Simulation summary

Formula & System & Theory & Remark & Initial-state Ga 1s core-level binding energy shift relative to the Ga average in the defect-free film [eV] & Initial-state ΔBE(Ga 1s) vs. the same atom without the defect [eV] \\
\hline
amorphous-phase InGaZnO$_{4}$ & Ga atom (bonded to 4 O; 3.50 Å from the defect) at an O vacancy holding two H (charge +2; as one H on metal and a hydroxyl; the missing O was bonded to 2 In and 1 Ga; nearest metals Ga at 1.8 Å, In at 2.1 Å, In at 3.0 Å, Ga at 3.7 Å and Ga at 3.7 Å) & r2SCAN & not checked against measurements; a learned potential made the glass; without the cell's charged background, about 0.2 eV higher per unit of positive charge; with the core hole its sign may differ & 0.24 & 0.17 \\